DFT results

| Compound | Symmetry | Case | Functional | Remark | Result |
|---|---|---|---|---|---|
| zirconium silicate | I41/amd, no. 141 | N_{O}–Y_{Zr} center, charge 0, spin 1, about Cs symmetry, nucleus: O with 1 Si at 1.60 Å and 2 Zr at 2.14 to 2.28 Å, 2.7 Å from the atom with the most spin, mean of 2 alike | HSE06 | - | a_iso(¹⁷O) -1.92 MHz; ¹⁷O anisotropic HFCC A_aniso (A∥ = A_iso + 2A_aniso) -2.92 MHz; atomic spin population (Voronoi partitioning) 0.031 electrons; Ns↑ − Ns↓ in the atom's PAW sphere 0.001 electrons; p-orbital spin population in the atom's PAW sphere 0.028 electrons |
| O interstitial near the amorphous La2O3/amorphous SiO2 interface | - | d = 1.8 Å from interface 1 into the a-La2O3, q = +2: bonded to 4 La, q = -2: bonded to 4 La, Fermi level at the valence-band maximum of amorphous La2O3, relative to O2 molecules | HISS | one site in one model; the defect moves or rebonds away from this site; not converged with the cell's size; its depth differs with its charge; not checked against measurements | formation energy for a defect charge of +2 -4.07 eV |
| titanium dioxide | P42/mnm, no. 136 | rutile type, tensile loading in the [100] direction, transverse and shear stresses relaxed | PBEsol | - | tensile Cauchy stress σ at a strain of 1% 1.38 GPa |
| cubic diamond (carbon) | - | Mg_{C}–O_{C} center, charge -1, spin 1/2, about Cs symmetry, nucleus: C with 3 C at 1.48 to 1.50 Å and 1 Mg at 2.55 Å, with the most spin | r2SCAN on HSE06 geometries | - | atomic spin population (Voronoi partitioning) 0.660 electrons |
| the transition state for diffusion of O into the Co/Si-terminated CoSi2(110) surface | - | the most weakly bound atom of an adsorbed layer of 9.9 O atoms/nm² (8 per cell), with the others left on the surface, between its most stable site on the surface and that up to 2.15 Å deep | rev-vdW-DF2 | the saddle leads to a state with a displaced host atom | maximum displacement of a substrate atom due to all O atoms in the supercell 2.78 angstrom; total host strain energy E_strain from all O atoms in the cell 4.69 eV |
| gas-phase ligand exchange MoO2(acac)2 + AlCl3 → MoO2(acac)Cl + Al(acac)Cl2 | - | acac: acetylacetonate | PW6B95-D3(BJ)//ωB97X-D3(BJ) | not checked against measurements; part of the path wasn't followed, so the barrier may be higher | enthalpy of the singlet transition state relative to the separated reactants at 298 K -99.3 kJ mol⁻¹ |
| InAs(110) (clean surface) | - | etch step Br2(g) → Br (on 1 As) + Br (on 1 In) (Br2 breaking its Br-Br bond), simulation box with 1.57 nm² in-plane area | rev-vdW-DF2//r2SCAN+rVV10 | not checked against measurements | pre-reaction adsorption energy (negative = favorable) -0.95 eV; reaction energy from separated reactants to product -2.31 eV |
| a rearranged form of fluorinated monoclinic HfO2(-111), with F, after adsorbing 1.5 HF per nm² | - | 1.31 nm² cell | r2SCAN+rVV10 | a rebuilt layer, which a real surface needn't reach | change in the vacuum level from the unmodified surface, with potentials aligned deep in the slab -0.28 eV |
| initially bare Si(100), with buckled dimers (p(2×2)), after adsorbing 6.8 I per nm² | - | reaction 1/2 I2(g) → I(surface), 1.18 nm² cell | RPBE//r2SCAN+rVV10 | r2SCAN+rVV10 missed its lab check on metals | coverage-averaged reaction energy, 0 → this coverage -1.29 eV; mean energy of reaction for raising the coverage from 5.1 per nm² to this value -0.90 eV |
| a-InZnO (In:Zn = 1:2) | - | In atom (bonded to 6 O; 3.47 Å from the defect) at an O vacancy holding one H (charge +1; as H on metal; the missing O was bonded to 4 Zn; nearest metals Zn at 1.9 Å, Zn at 1.9 Å, Zn at 2.0 Å, Zn at 2.5 Å and Zn at 3.5 Å) | r²SCAN | such values missed their lab check, which had only other elements; a learned potential made the glass; the sign means little, as η is near 1 | ¹¹⁵In quadrupolar coupling constant C_Q -221 MHz; quadrupolar asymmetry parameter ηQ 0.94 |
| wurtzite GaN with Zn on 16.7% of the cation sites and Sn on 16.7% of the cation sites | - | stress-free, one quasi-random Ga32Zn8Sn8N48 cell, uniform polarization reversal through the layered hexagonal structure | r2SCAN+rVV10 | - | average displacement of the anions with respect to the cations 1.295 angstrom; path-averaged dynamical charge of the anion -2.97 e |
| wurtzite gallium nitride | P63mc, no. 186 | Cd_{Ga}–Ge_{Ga} center, energetically preferred configuration in each charge state | HSE06 | not checked against measurements | relaxation volume in charge state 0 7.0 Å^3; strain derivative of the formation energy in charge state 0 under tensile biaxial strain in the (001) plane -140 meV/%; strain derivative of the defect formation energy for uniaxial stress along [100] (tensile strain positive), charge state 0, minimum over defect orientations -56 meV/%; dE_f/dε for uniaxial stress ∥ [100] (ε > 0 in tension, q = 0, max. over orientations) -43 meV/% |
| bare Mo(110) | - | band of the symmetric W-F stretch of F bonded to Mo and W (mixed with the Mo-F stretch of F bonded to Mo and W; one mode per cell) at the reacting site after the step WF4* → WF3* + F* (earlier: WF6 dissociates at its bond to F, then the fragment gives F to the face), 1.1 nm² cell | PBEsol | not checked against measurements; the product may have lower forms | IR band intensity per simulation cell (electric field along the surface normal) 2.3 km/mol |
| 4H-silicon carbide | - | B_{C}–Cl_{C} center, 4H polytype, charge -2, C1 symmetry, atom: the defect's B, with 4 Si as neighbours | r²SCAN | - | ωE (stiffest axis, all other atoms clamped) 876 cm-1; middle principal Einstein frequency of the atom with the rest of the lattice held fixed 817 cm-1; Einstein-oscillator wavenumber ν̃_E for one atom vibrating along its axis of smallest force constant in an otherwise rigid lattice 768 cm-1 |
| ordered AlSb0.75As0.25 | P-43m, no. 215 | O_{i}, alloy with an ordered atomic arrangement | r2SCAN+rVV10 | - | shortest O–Al bond length, q = +1 1.80 angstrom; shortest O–Al bond length, q = 0 1.78 angstrom; shortest O–Al bond length, q = -1 1.83 angstrom; shortest O–Al bond length, q = -2 1.86 angstrom |
| zinc-blende indium phosphide | - | In_{i}, spin-polarized, total moment 0 μB at charge state +3 and 1 μB at charge state +2 | HISS + one-dimensional multiphonon theory with HSE06 coupling | other routes probably dominate; such values missed their lab check badly, and real capture can be far faster | direct multiphonon electron capture cross-section at 300 K, charge state +3 8.8e-23 cm² |
| wurtzite GaN with Li on 4.17% of the cation sites and P on 4.17% of the cation sites | - | stress-free, one quasi-random Ga44Li2P2N48 cell, uniform polarization reversal through the layered hexagonal structure | HSE06 on r2SCAN+rVV10 geometries | not checked against measurements | polarization switching barrier 461.7 meV per formula unit |
| amorphous InGaZnO_x (In/Ga/Zn molar ratio 1/2/1) | - | H atom (neighbours Ga at 1.65 Å (which has 3 O), Ga at 1.80 Å (4 O); nearest O at 2.61 and 2.64 Å) at an O vacancy holding one H (charge -1; as H on metal; the missing O was bonded to 1 In and 2 Ga; nearest metals Ga at 1.9 Å, Ga at 1.9 Å, Zn at 3.0 Å, Ga at 3.1 Å and Ga at 3.2 Å) | LAK on r2SCAN geometries | such values missed their lab check, which had only other elements; a learned potential made the glass; it may ionize in a larger cell; metals trap two of the electrons, and in HSE06 such forms are almost never as stable as charge +1; includes a lasting rearrangement of the glass | ²H NMR quadrupolar coupling parameter C_Q 0.079 MHz; quadrupolar asymmetry parameter ηQ 0.29 |
| dissociative electron ionisation of isolated Fe(OAc)3 (products: Fe(OAc)2, rearranged OAc⁺, 2 e⁻) | - | - | r2SCAN-D4//ωB97X-D3(BJ) | not checked against measurements | Eth (thermochemical, 0 K) 11.18 eV |
| interfacial In dangling bond backed by two P and one O, with F added, in HfO2 on In-terminated InP(001) | - | depth 1.0 Å in InP from interface 2, between its lower cation-terminated (001) face and HfO2 | HSE06 | one site in one model; shallow levels aren't counted; a lower structure may be missing; the passivant doesn't stay bonded at the defect; the defect moves or rebonds away from this site; its depth differs with its charge | stable charge state q at EF = EV (InP) 2 e; q (EF at InP CBM) 0.00 e |
| hydroxylated α-Al2O3(0001) surface (15.3 bridging OH nm⁻²) | - | reaction O-H* + Ta(NtBu)(NEt2)3 → O-Ta(NtBu)(NEt2)2* + HNEt2 (first ligand exchange), slab model with a 1.37 nm² lateral cell | HSE06-D3(BJ)//r2SCAN+rVV10 | r2SCAN+rVV10 missed its lab check on barriers | E_act, greatest rise from an energy minimum to a first-order saddle point 1.08 eV; relative energy of the transition state (zero = separated reactants) -0.36 eV; reverse activation energy from an intermediate 0.23 eV |
| amorphous In-Ga-Zn oxide (In:Ga:Zn = 2:3:1) | - | Zn atom (bonded to 4 O; 3.97 Å from the defect) at an O vacancy holding one H (charge -1; as H on metal; the missing O was bonded to 1 In, 2 Ga and 1 Zn; nearest metals Zn at 1.6 Å, Ga at 2.0 Å, Ga at 2.1 Å, In at 2.5 Å and Ga at 2.9 Å) | r²SCAN | not checked against measurements; a learned potential made the glass; it may ionize in a larger cell; metals trap two of the electrons, and in HSE06 such forms are almost never as stable as charge +1; without the cell's charged background, about 0.2 eV higher per unit of positive charge; with the core hole its sign may differ | ΔEB(Zn 1s, initial state) with respect to the pristine-film Zn average 0.17 eV; Zn 1s BE shift (initial state only, same atom, defective minus pristine) -0.01 eV |
| heavily doped GaAs (F-43m) with 1.56% substitution of Ga by Ca ([Ca] = 3.4×10²⁰ cm⁻³) | - | neutral dopants in a periodic supercell, undoped r2SCAN lattice parameters, without SOC | LAK on r2SCAN geometries | not checked against measurements | energy separation of the L valley from the lowest conduction band minimum in the undoped crystal 0.271 eV; change from undoped to doped in the band-edge-referenced energy of the L conduction valley 0.006 eV |
| bare (010) surface of NiSi (space group Pnma, b < a and b < c) | - | C atom (in C3H9Si; bonded to 3 H and Si; one of 3 alike) of reacted SiMe3(NHSiMe3) (split into C3H9Si (on Si) and C3H10NSi (on Si)), surface coverage 0.44 nm⁻² | PBEsol ΔSCF on r2SCAN+rVV10 geometries | not checked against measurements; the thin slab distorts; the surface is metastable, as it has a lower form; other products may be lower | core-level C 1s binding-energy shift (relative to C bonded to 3 H and Si in gaseous SiMe3(NHSiMe3), after adding the adsorbate-free surface's work function) -0.95 eV |